Calculated properties

1. potassium cyanamide (space group C2/m): r2SCAN+rVV10 incompressibility 37 GPa
2. LiNbO3-type lithium tantalate: Meep, on r2SCAN with the gap of HSE06 flat-lens zone efficiency η under 365 nm illumination 71.8 %
3. Ti5Sr5O13(011) (space group P-1): r2SCAN surface energy σ 1.13 J m⁻²
4. Al2BeSiN4 (space group Pc): HSE06 volume 9.3 A^3/atom
5. Te2SeO7 (space group Pmn21): r2SCAN+rVV10 volume 15.1 A^3/atom
6. Ni2Si3 (space group P63/mmc): G0W0 from r2SCAN G0W0 quasiparticle lifetime of electrons 2 eV above the Fermi level 15.3 fs, inelastic mean free path of electrons at 2 eV from one-shot GW 10.0 nm, inelastic mean free path of electrons at 5 eV from one-shot GW 2.79 nm, G0W0 hole lifetime at 2 eV 13.2 fs, hole IMFP at 2 eV (G0W0) 3.0 nm
7. GaY3O6 (space group Cmc21): r2SCAN+rVV10 G-modulus 69 GPa, Young's modulus 181 GPa
8. V3BO6(011) (space group Pnma): r2SCAN surface energy σ 1.68 J m⁻²